Computed values

Crystal, Space group, Case, Functional, Remark, Result, measured
GeTe, Cmc21, -, SCAN+rVV10, -, electronic density of states near the Fermi level (within about 0.2 eV) 0.194 states/eV per atom; Fermi velocity averaged over the Fermi surface 5.380 10⁵ m/s, -
Zr4NiCu, Cmmm, keeping the Zr4PdCu lattice, AM05, -, electronic density of states near the Fermi level (within about 0.2 eV) 0.823 states/eV per atom, -
B2 MnPd, Pm-3m, +2% biaxial strain in the (110) plane, mBEEF, not the ground state, electronic density of states near the Fermi level (within about 0.2 eV) 0.506 states/eV per atom; spin polarization near EF -38.54 %; largest on-site spin moment 4.239 μ_B, "unstrained MnPd (CuAuI type, P4/mmm): ordered moment = 4.4 μB (for Mn, 298 K, neutron diffraction)"
Pd2Cd5Cu, Cmmm, keeping the Pd2Cd5Au lattice, r2SCAN+SOC, -, electronic density of states near the Fermi level (within about 0.2 eV) 0.317 states/eV per atom, -
BaMgHg2Al2, P-3m1, -, SCAN, -, electronic density of states near the Fermi level (within about 0.2 eV) 0.428 states/eV per atom, -
BaCuPF, P4/nmm, keeping the BaMnPF lattice, optPBE-vdW, -, electronic density of states near the Fermi level (within about 0.2 eV) 0.522 states/eV per atom, -
Ba2AuCu, R3m, +2.4% uniaxial strain parallel to [1-100], r2SCAN+SOC, -, electronic density of states near the Fermi level (within about 0.2 eV) 0.661 states/eV per atom; Fermi velocity averaged over the Fermi surface 3.435 10⁵ m/s, -
TaCrC, P3m1, -, AM05, -, electronic density of states near the Fermi level (within about 0.2 eV) 0.431 states/eV per atom; Fermi velocity averaged over the Fermi surface 3.949 10⁵ m/s, -
Fe3Al, Fm-3m, "+2% biaxial strain in the (001) plane, other dimensions held", DFT-HSE06, -, electronic density of states near the Fermi level (within about 0.2 eV) 0.403 states/eV per atom; spin polarization near EF -42.03 %; largest on-site spin moment 3.106 μ_B; strain-induced change in total energy 3.211 meV per atom; avg. in-plane stress (+ = tension) 4.430 GPa, "unstrained Fe3Al (D03, Fm-3m): ordered moment = 1.46 μB (for Fe, 298 K, A site, neutron diffraction)"
V3Nb5, P4/mmm, -, r2SCAN+rVV10+SOC, -, electronic density of states near the Fermi level (within about 0.2 eV) 1.590 states/eV per atom, -
AgTaSe3, Cmcm, -, WC, -, electronic density of states near the Fermi level (within about 0.2 eV) 0.075 states/eV per atom, -
Cs2KAuF6, Fm-3m, keeping the Cs2KCuF6 lattice, OFR2, "doubtful: a missing or small moment may come from starting with too little spin, or none", electronic density of states near the Fermi level (within about 0.2 eV) 0.978 states/eV per atom, -
NbSiSb, P4/nmm, -, DFT-PBEsol, -, electronic density of states near the Fermi level (within about 0.2 eV) 0.180 states/eV per atom; shear modulus (VRH average) 109.1 GPa; E_Hill 262.5 GPa; C11 266.4 GPa; C12 93.36 GPa; C13 82.18 GPa, -
Nb4AuGaC2, P-6m2, -, optB88-vdW, -, electronic density of states near the Fermi level (within about 0.2 eV) 0.391 states/eV per atom, -
ZrV2S4Se2, P-3m1, "biaxial ε∥ = -1.5%, (0001) plane", rVV10+SOC, -, electronic density of states near the Fermi level (within about 0.2 eV) 0.398 states/eV per atom; largest on-site spin moment 1.101 μ_B; largest magnitude of the atomic orbital moment μL 0.011 μ_B, -
Ti5Rh3, Im-3m, -, DFT-HSE06, -, electronic density of states near the Fermi level (within about 0.2 eV) 0.935 states/eV per atom, -
YIn4N5, I-4m2, -, DFT-PBEsol, -, electronic density of states near the Fermi level (within about 0.2 eV) 0.039 states/eV per atom; shear modulus (VRH average) 42.38 GPa; E_Hill 114.7 GPa; C11 216.1 GPa; C12 65.21 GPa; C13 113.2 GPa, -
BaNiZn, P63/mmc, -, N12, -, electronic density of states near the Fermi level (within about 0.2 eV) 0.506 states/eV per atom, -
Ni2GeS4, I-42m, -, DFT-PBEsol, -, electronic density of states near the Fermi level (within about 0.2 eV) 0.717 states/eV per atom, -
CaLaAu2, Fm-3m, -, DFT-PBEsol, -, electronic density of states near the Fermi level (within about 0.2 eV) 0.685 states/eV per atom; Fermi velocity averaged over the Fermi surface 5.511 10⁵ m/s; orientationally averaged unscreened plasma frequency 5.143 eV; ρ × λ (directional average) 11.24 10⁻¹⁶ Ω m², -
AgAlIn2, Amm2, -, HSEsol, "doubtful: the k-mesh, or the interpolation on it, may be too coarse", electronic density of states near the Fermi level (within about 0.2 eV) 0.343 states/eV per atom; Fermi velocity averaged over the Fermi surface 11.57 10⁵ m/s, -
Ti6PdSn2, P-62m, -, DFT-PBEsol, -, electronic density of states near the Fermi level (within about 0.2 eV) 0.965 states/eV per atom; shear modulus (VRH average) 53.71 GPa; E_Hill 141.5 GPa; C11 199.8 GPa; C12 107.0 GPa; C13 101.1 GPa, -
TaHfSi, Fmmm, keeping the TaNbSi lattice, DFT-PBEsol, -, electronic density of states near the Fermi level (within about 0.2 eV) 0.493 states/eV per atom; orientationally averaged unscreened plasma frequency 4.227 eV; ρ × λ (directional average) 13.56 10⁻¹⁶ Ω m², -
TaMoCN, Pmm2, -, DFT-HSE06, -, electronic density of states near the Fermi level (within about 0.2 eV) 0.059 states/eV per atom, -